Computed values

Task: estimate the PBE+D3(BJ) result for the (101̄0) surface of AlN (slab thickness = 16.1 Å).
Answer: E_vac − E_VBM 5.6 eV
Experimentally, AlN (P63mc) has an ionisation energy of 9.5 eV (air-exposed epitaxial film, unchanged after sputter and anneal, synchrotron ARUPS).